DFT results

zircon-type EuO₄V / BEEF-vdW / net magnetic moment 1.00 μB/atom
skutterudite CeP₁₂Ru₄ / vdW-DF-cx / net magnetic moment 0.00 μB/atom
Magnéli phase O₉V₅ [P1̄, no. 2] / SCAN / net magnetic moment 0.50 μB/atom
B20 CoSi [P2₁3, no. 198] / vdW-DF-cx / net magnetic moment 0.00 μB/atom
BaGd₂O₅Zn [Pnma, no. 62] / r2SCAN meta-GGA (remark: in its own antiferromagnetic order) / net magnetic moment 0.00 μB/atom
B20 MnSi [P2₁3, no. 198] / r²SCAN+rVV10 / net magnetic moment 1.01 μB/atom; vs observed: saturation moment per atom = 0.2 μB (below Curie temperature)
C1b MnNiSb / r²SCAN+rVV10 / net magnetic moment 1.35 μB/atom; vs observed: saturation moment per atom = 1.33 μB (C1_b half-Heusler)
corundum-type O₃V₂ / PBE+D3 (remark: in its own antiferromagnetic order) / net magnetic moment 0.00 μB/atom